Calculated properties

When a neutral Se-on-Te antisite in a sheet of Sb2Se2Te (35-atom cell) is calculated with HSE (remark: doubtful), the electron affinity (EA) is 4.17 eV.

We ran PET-MAD-S 1.6 (machine-learned potential) on monoclinic Al$_6$NP$_2$As$_3$ (space group Cm, No. 8) and found that its polycrystalline transverse sound velocity is 3.840 km s⁻¹ and its θ$_D$ from the mean sound velocity is 470.8 K.

When LiInW2O6 (space group Fm-3m) is calculated with GGA-PBEsol, the polycrystalline transverse sound velocity is 3.430 km s⁻¹ and the θ$_D$ from the mean sound velocity is 499.3 K.

We ran GGA-PBE on a neutral native Al interstitial in trigonal Al$_3$GaN$_4$ (space group P3m1, No. 156) (32-site supercell, all Δμ = 0 relative to the elemental phases) (remark: doubtful: it includes the strain energy of another functional's geometry) and found that its defect formation enthalpy ΔH$_f$ is 7.83 eV.

We ran GGA-PBE on a (100)-oriented orthorhombic SiSn surface (space group Pmm2, No. 25) (film thickness: 6.4 Å, termination: H) and found that its surface energy referenced to the bulk and molecular H$_2$ is 0.227 J/m².

We ran GGA-PBEsol on the (001) surface of RuNi2Si6 (space group Immm) (17.4 Å film) and found that its electronic DOS in a window of about ±0.2 eV centered on the Fermi energy is 0.337 states/eV per atom.

When a (100)-oriented orthorhombic CuCsCl$_2$Br surface (space group Cmcm, No. 63) (7.2 Å thick film) is calculated with GGA-PBEsol, the WF is 5.45 eV.

When a (111)-oriented cubic Al$_2$Pd surface (space group Fm$\bar{3}$m, No. 225) (17.2 Å thick film) is calculated with LDA (VWN) (remark: doubtful: it includes the strain energy of another functional's geometry), the surface energy per unit area is 1.21 J/m².